We ran RPBE ΔSCF on r²SCAN+rVV10 geometries on a surface Ir atom (bonded to H and 9 Ir, and to C of the adsorbate; 0.3 Å above the adsorbate-free surface's top heavy atom) beside the adsorbed product of the step C5H5* → C5H4* + H* (earlier: Cp is adsorbed alone) on adsorbate-free Ir (111) facet (surface concentration Γ = 0.98 nm⁻²) (remark: its lab check passed, but had no case like this; the product may have lower forms) and found that its Ir 4f7/2 binding energy (referenced to the Fermi level, calibrated to one measured line) is 60.59 eV and its XPS chemical shift of Ir 4f7/2 from the substrate component is -0.22 eV.

We ran HSE06 ΔSCF on r²SCAN+rVV10 geometries on an Ir atom (in a molecule with no bond to the surface; bonded to 9 C) of intact adsorbed (1,5-cyclooctadiene)(ethylcyclopentadienyl)iridium on α-cristobalite SiO$_{2}$(101) with 4.9 Q³ silanols/nm² (surface concentration Γ = 0.61 nm⁻²) (remark: its lab check passed, but had no case like this; its calibration, in a metal, may not carry over; less sure for a transition metal in a compound) and found that its BE(Ir 4f7/2) relative to E$_{vac}$ of the surface prior to adsorption (single-line experimental calibration) is 66.45 eV.